DFT results

gas-phase reaction Cu(hfac)(PH3) → Cu(hfac) + PH3, hfac: hexafluoroacetylacetonato | CCSD(T)//PBE0-D3(BJ) | bond dissociation enthalpy at 298 K 145.5 kJ/mol
gas-phase reaction BiI2 → BiI + I | CCSD(T)//PBE0-D3(BJ) (remark: not checked against measurements; spin-orbit coupling is treated only roughly) | bond dissociation enthalpy at 298 K 151.3 kJ/mol
gas-phase reaction RuI → Ru + I | ωB97M-V//PBE0-D3(BJ) (remark: not checked against measurements; spin-orbit coupling is treated only roughly) | bond dissociation enthalpy at 298 K 262.8 kJ/mol | Gibbs energy of reaction at 298 K and 1 bar 234 kJ/mol | Gibbs energy of reaction at 500 K and 1 bar 214 kJ/mol | Gibbs energy of reaction at 700 K and 1 bar 194 kJ/mol
gas-phase reaction ReCp(CO)2(PEt3) → ReCp(CO)(PEt3) + CO | PBE0-D3(BJ) (remark: not checked against measurements) | bond dissociation enthalpy at 298 K 310.6 kJ/mol | reaction entropy at 298 K and 1 bar 156 J/(mol K)
gas-phase reaction SnMe(NMe2)3 → Sn(NMe2)3 + Me | PBE0-D3(BJ) | bond dissociation enthalpy at 298 K 246.9 kJ/mol | reaction entropy at 298 K and 1 bar 151 J/(mol K)
gas-phase reaction TaCl3(NH2)2 → TaCl2(NH2)2 + Cl | ωB97M(2)//PBE0-D3(BJ) | bond dissociation enthalpy at 298 K 395.0 kJ/mol
the gas-phase reaction Y(iBu)3 → Y(iBu)2 + iBu | CCSD(T)//PBE0-D3(BJ) (remark: not checked against measurements) | bond dissociation enthalpy at 298 K 298.8 kJ/mol
the gas-phase reaction BH2 → BH + H | ωB97M-V//PBE0-D3(BJ) (remark: not checked against measurements) | bond dissociation enthalpy at 298 K 340.8 kJ/mol | Gibbs energy of reaction at 298 K and 1 bar 313 kJ/mol | Gibbs energy of reaction at 500 K and 1 bar 294 kJ/mol | Gibbs energy of reaction at 700 K and 1 bar 274 kJ/mol
gas-phase reaction Ni(CO)3(PEt3) → Ni(CO)2(PEt3) + CO | ωB97M(2)//PBE0-D3(BJ) (remark: this method missed its lab check) | bond dissociation enthalpy at 298 K 169.5 kJ/mol
gas-phase reaction MoO2(NEtMe)2 → MoO2(NEtMe) + NEtMe | ωB97M-V//PBE0-D3(BJ) (remark: not checked against measurements) | bond dissociation enthalpy at 298 K 313.3 kJ/mol | Gibbs energy of reaction at 298 K and 1 bar 253 kJ/mol | Gibbs energy of reaction at 500 K and 1 bar 211 kJ/mol | Gibbs energy of reaction at 700 K and 1 bar 170 kJ/mol
gas-phase reaction Ru(acac)2(CO)2 → Ru(acac)2(CO) + CO, acac: acetylacetonato | ωB97M-V//PBE0-D3(BJ) (remark: this method missed its lab check) | bond dissociation enthalpy at 298 K 156.5 kJ/mol | Gibbs energy of reaction at 298 K and 1 bar 110 kJ/mol | Gibbs energy of reaction at 500 K and 1 bar 78 kJ/mol | Gibbs energy of reaction at 700 K and 1 bar 46 kJ/mol
gas-phase reaction Y(mmp)3 → Y(mmp)2 + mmp, mmp: 1-methoxy-2-methyl-2-propoxo | PBE0-D3(BJ) (remark: not checked against measurements; the functionals disagree widely) | bond dissociation enthalpy at 298 K 517.4 kJ/mol | reaction entropy at 298 K and 1 bar 216 J/(mol K)
gas-phase reaction TaCl4(OSiH3) → TaCl3(OSiH3) + Cl | r2SCAN-D4//PBE0-D3(BJ) | bond dissociation enthalpy at 298 K 385.5 kJ/mol
gas-phase reaction In(NH2)(NMe2)2 → In(NH2)(NMe2) + NMe2 | ωB97M-V//PBE0-D3(BJ) (remark: not checked against measurements) | bond dissociation enthalpy at 298 K 236.0 kJ/mol | Gibbs energy of reaction at 298 K and 1 bar 185 kJ/mol | Gibbs energy of reaction at 500 K and 1 bar 147 kJ/mol | Gibbs energy of reaction at 700 K and 1 bar 110 kJ/mol
gas-phase reaction CH2Cl2 → CHCl2 + H | CCSD(T)//PBE0-D3(BJ) | bond dissociation enthalpy at 298 K 401.6 kJ/mol
the gas-phase reaction Ru(MeCp)(dmpd) → Ru(dmpd) + MeCp, dmpd: 2,4-dimethylpentadienyl | PBE0-D3(BJ) (remark: not checked against measurements) | bond dissociation enthalpy at 298 K 509.0 kJ/mol | reaction entropy at 298 K and 1 bar 230 J/(mol K)
gas-phase reaction GeCpMe3 → GeCpMe2 + Me | ωB97M(2)//PBE0-D3(BJ) | bond dissociation enthalpy at 298 K 340.3 kJ/mol
gas-phase reaction SnMe(NMe2)3 → SnMe(NMe2)2 + NMe2 | ωB97M(2)//PBE0-D3(BJ) (remark: not checked against measurements) | bond dissociation enthalpy at 298 K 257.3 kJ/mol
gas-phase reaction In(NCO)3 → In(NCO)2 + NCO | ωB97M(2)//PBE0-D3(BJ) (remark: not checked against measurements) | bond dissociation enthalpy at 298 K 350.3 kJ/mol
the gas-phase reaction TiCl3(OMe) → TiCl2(OMe) + Cl | r2SCAN-D4//PBE0-D3(BJ) | bond dissociation enthalpy at 298 K 417.0 kJ/mol
gas-phase reaction LiEt → Li + Et | CCSD(T)//PBE0-D3(BJ) (remark: not checked against measurements) | bond dissociation enthalpy at 298 K 168.2 kJ/mol
gas-phase reaction GaMe2(OEt) → GaMe2 + OEt | CCSD(T)//PBE0-D3(BJ) (remark: not checked against measurements) | bond dissociation enthalpy at 298 K 410.8 kJ/mol
gas-phase reaction ZnCl(NEtMe) → ZnCl + NEtMe | ωB97M-V//PBE0-D3(BJ) (remark: not checked against measurements) | bond dissociation enthalpy at 298 K 281.4 kJ/mol | Gibbs energy of reaction at 298 K and 1 bar 232 kJ/mol | Gibbs energy of reaction at 500 K and 1 bar 197 kJ/mol | Gibbs energy of reaction at 700 K and 1 bar 162 kJ/mol
gas-phase reaction Nb(NtBu)Br3 → Nb(NtBu)Br2 + Br | r2SCAN-D4//PBE0-D3(BJ) (remark: not checked against measurements) | bond dissociation enthalpy at 298 K 389.1 kJ/mol
gas-phase reaction LiBr → Li + Br | PBE0-D3(BJ) (remark: not checked against measurements) | bond dissociation enthalpy at 298 K 395.8 kJ/mol | reaction entropy at 298 K and 1 bar 90 J/(mol K)
gas-phase reaction Ti(NMe2)2(OH)2 → Ti(NMe2)2(OH) + OH | ωB97M-V//PBE0-D3(BJ) (remark: not checked against measurements) | bond dissociation enthalpy at 298 K 455.4 kJ/mol | Gibbs energy of reaction at 298 K and 1 bar 408 kJ/mol | Gibbs energy of reaction at 500 K and 1 bar 375 kJ/mol | Gibbs energy of reaction at 700 K and 1 bar 344 kJ/mol
gas-phase reaction W(CO)5(PF3) → W(CO)5 + PF3 | PBE0-D3(BJ) (remark: this method missed its lab check) | bond dissociation enthalpy at 298 K 185.0 kJ/mol | reaction entropy at 298 K and 1 bar 153 J/(mol K)
the gas-phase reaction GeMe(OH)3 → GeMe(OH)2 + OH | ωB97M-V//PBE0-D3(BJ) (remark: not checked against measurements) | bond dissociation enthalpy at 298 K 442.2 kJ/mol | Gibbs energy of reaction at 298 K and 1 bar 393 kJ/mol | Gibbs energy of reaction at 500 K and 1 bar 359 kJ/mol | Gibbs energy of reaction at 700 K and 1 bar 325 kJ/mol
gas-phase reaction MoO(NEt2)4 → MoO(NEt2)3 + NEt2 | r2SCAN-D4//PBE0-D3(BJ) (remark: not checked against measurements) | bond dissociation enthalpy at 298 K 152.8 kJ/mol
gas-phase reaction GeCl2(NCMe) → GeCl2 + MeCN, NCMe: acetonitrile | CCSD(T)//PBE0-D3(BJ) (remark: not checked against measurements) | bond dissociation enthalpy at 298 K 39.1 kJ/mol
the gas-phase reaction AlHF2 → AlHF + F | ωB97M-V//PBE0-D3(BJ) (remark: not checked against measurements) | bond dissociation enthalpy at 298 K 659.8 kJ/mol | Gibbs energy of reaction at 298 K and 1 bar 618 kJ/mol | Gibbs energy of reaction at 500 K and 1 bar 589 kJ/mol | Gibbs energy of reaction at 700 K and 1 bar 561 kJ/mol
gas-phase reaction Ba(NMe2)2 → Ba(NMe2) + NMe2 | ωB97M-V//PBE0-D3(BJ) (remark: not checked against measurements) | bond dissociation enthalpy at 298 K 263.6 kJ/mol | Gibbs energy of reaction at 298 K and 1 bar 213 kJ/mol | Gibbs energy of reaction at 500 K and 1 bar 176 kJ/mol | Gibbs energy of reaction at 700 K and 1 bar 140 kJ/mol